{"compound": "non-crystalline HfO₂ with 6.7 surface OH groups per square nanometer", "system": "reaction O-[C3H9Si]* + HfI4 → O-HfI3* + [C3H9Si]I at a full inhibitor layer of (dimethylamino)trimethylsilane (bound by SiMe3(NMe2) + H* → SiC3H9* + C2H7N; 2.5 per nm²), less one molecule per cell,, 1.19 nm² supercell", "method": "HSE06-D3(BJ)//r2SCAN+rVV10", "remark": "not checked against measurements; one patch of a glass that a learned potential made", "transition-state energy (relative to the separated reactants) [eV]": -0.44, "activation barrier (from the adsorbed state) [eV]": 1.53, "reaction energy (from the separated reactants to the adsorbed products) [eV]": -1.60, "reaction energy (from the separated reactants to the separated products) [eV]": -0.91}
{"compound": "bare amorphous InGaZnO4", "system": "Zn atom (in CH3Zn; bonded to C, and to 2 O of the surface) of reacted ZnMe2 (split into CH3Zn (on O) and CH3 (on In)), coverage 0.86 per nm²", "method": "r2SCAN ΔSCF on r2SCAN+rVV10 geometries", "remark": "not checked against measurements; one small patch, and a learned potential made the glass; other products may be lower", "core-level Zn 2p3/2 binding-energy shift (relative to Zn bonded to 2 C in gaseous ZnMe2) [eV]": -1.36, "initial-state part of the Zn 2p3/2 shift (relative to Zn bonded to 2 C in gaseous ZnMe2) [eV]": -0.17, "final-state (screening) part of the Zn 2p3/2 shift (relative to Zn bonded to 2 C in gaseous ZnMe2) [eV]": -1.19}
{"compound": "reaction WO2Cl2(g) + 5 SiH3CH3(g) → WSi2(s) + SiCl2(g) + 2 SiO(g) + 15/2 H2(g) + 5 CH3(g)", "method": "optB88-vdW//rev-vdW-DF2", "remark": "this method missed its lab check, putting depositions too far uphill", "electronic reaction energy [eV]": 13.27, "reaction free energy with each gas at 1 bar (200 °C) [eV]": 6.59, "reaction free energy with each gas at 1 bar (300 °C) [eV]": 5.39, "reaction free energy with each gas at 1 bar (400 °C) [eV]": 4.18}
{"compound": "beta-Ga2O3", "space_group": "C2/m", "system": "C on O's site, charge +1, spin 1/2, on the O site with 3 Ga at a mean 1.87 Å, about Cs symmetry, nucleus: C with 1 O at 1.45 Å and 3 Ga at 1.97 to 2.27 Å, part of the defect and with the most spin", "method": "DD-PBE0 on HSE06 geometries", "remark": "this charge is never the stable one", "isotropic ¹³C hyperfine coupling a [MHz]": 86.5, "axial ¹³C hyperfine coupling b (A∥ = a + 2b) [MHz]": 60.8, "net spin on the atom (in its Voronoi cell) [electrons]": 0.613}
{"compound": "H-terminated Si(110) (one H per surface Si atom)", "system": "etch step (*Si)(*SiH)SiCl2 + HCl(g) → (*SiH)SiCl3 + *SiH (HCl breaking the Si-Si back bond; once the site has reacted with 1 HCl), 1.25 nm² surface cell", "method": "r2SCAN+rVV10", "change in the cell's outward dipole (at the transition state, from the surface before the step) [e Å]": 0.22, "Hirshfeld charge of the reacting Cl atom (at the transition state) [e]": -0.04, "Hirshfeld charge of the reacting H atom (at the transition state) [e]": 0.05, "change in the cell's outward dipole (with the products adsorbed, from the surface before the step) [e Å]": -0.07}
{"compound": "the reaction SiH3CH2CHCH2* → SiH2CH2CHCH2* + H* on Si-terminated PtSi(011) (axes b < a < c)", "method": "harmonic transition-state theory on RPBE//rev-vdW-DF2", "remark": "the saddle has no imaginary mode on a rigid slab; the barrier may be too low, as DFT didn't follow the whole path", "log10 of the forward rate constant in s⁻¹ (200 °C)": 5.0, "log10 of the forward rate constant in s⁻¹ (300 °C)": 6.1, "log10 of the forward rate constant in s⁻¹ (400 °C)": 6.9, "log10 of the backward rate constant in s⁻¹ (300 °C, per site at unit coverages)": 0.4, "log10 of the reaction probability per collision from the gas (300 °C)": -5.7}
{"compound": "Hf(NEtMe)4 adsorbed on bare C54-TiSi2(001)", "system": "molecular adsorption, coverage 0.64 nm⁻²", "method": "r2SCAN+rVV10", "remark": "the thin slab distorts; the surface is metastable, as it has a lower form", "shortest bond from adsorbate Hf to surface Si [Å]": 2.88, "shortest bond from adsorbate N to surface Ti [Å]": 2.12, "largest change in Hf-N bond length on adsorption [Å]": 0.312, "largest change in C-N bond length on adsorption [Å]": 0.040, "largest change in C-H bond length on adsorption [Å]": 0.011}
{"compound": "α-quartz silica", "space_group": "P3₂21", "system": "copper-on-silicon substitution", "method": "DD-RSH-CAM", "distance from the Cu atom to its nearest neighbour, O (charge +1) [Å]": 1.76, "displacement of the Cu atom from the lattice site (charge +1) [Å]": 0.25, "distance from the Cu atom to its nearest neighbour, O (charge 0) [Å]": 1.73, "displacement of the Cu atom from the lattice site (charge 0) [Å]": 0.14, "distance from the Cu atom to its nearest neighbour, O (charge -1) [Å]": 1.78, "displacement of the Cu atom from the lattice site (charge -1) [Å]": 0.19}
{"compound": "MoOI4 adsorbed on Mo(321)", "method": "rev-vdW-DF2", "remark": "this method missed its lab check on binding energies; some starts fell apart, so it may be short-lived", "harmonic free energy of adsorption at 10 Pa (200 °C) [eV]": -7.01, "harmonic free energy of adsorption at 10 Pa (300 °C) [eV]": -6.72, "harmonic free energy of adsorption at 10 Pa (400 °C) [eV]": -6.43}
{"compound": "Nb_Mo in free-standing monolayer 2H-MoSe₂", "method": "DFT-HSE06", "remark": "such sites, shapes and spins missed their lab check", "distance from the Nb atom to its nearest neighbour, Se (charge -1) [Å]": 2.56, "Bader charge of the Nb atom (charge -1) [e]": 1.51}
{"compound": "aqueous Si(OH)₃-NHCH₃ + HF₂⁻ reaction (Si–N cleavage, SiCN cluster model)", "system": "3 extra explicit H2O, [etchant] = 1 M, associative pathway", "method": "DLPNO-CCSD(T)/CBS//B3LYP-D4 plus ωB97M-V/SMD solvation", "remark": "this method missed its lab check", "Gibbs energy of the reactant complex relative to the separated reactants (25 °C) [kJ/mol]": 3.2, "Gibbs energy of the first transition state relative to the separated reactants (Si-F forms, 25 °C) [kJ/mol]": 29.6, "Gibbs energy of the intermediate relative to the separated reactants (adduct, 25 °C) [kJ/mol]": -34.4, "Gibbs energy of the second transition state relative to the separated reactants (Si-N breaks, 25 °C) [kJ/mol]": -22.8, "Gibbs energy of the product complex relative to the separated reactants (25 °C) [kJ/mol]": -53.7}
{"compound": "Rh₇Sc₄Ge₆", "space_group": "Im-3m", "system": "r2SCAN lattice parameters and atomic positions", "method": "r2SCAN + SOC + Boltzmann transport with a constant mean free path", "remark": "the same calculation in r2SCAN missed its lab check", "ordinary weak-field Hall coefficient at 295 K (negative if electron-like) [×10⁻¹⁰ m³/C]": 4.07}